First-principles data

Within rev-vdW-DF2 on r²SCAN+rVV10 geometries, one He atom in amorphous TiO2 (at one cell's bottleneck, in a ring of 5 Ti and 5 O atoms, centred 1.63 Å from the nearest atom of the undisturbed glass, closest contact He to O 2.17 Å) (remark: not checked against measurements; a learned potential made the glass; bonds of the glass change) is found to have an energy barrier for permeation from the gas phase to the highest saddle point on the most favourable path through the glass of 1.02 eV and a migration barrier from the lowest-energy site to the highest saddle point on the most favorable path through the glass of 0.98 eV.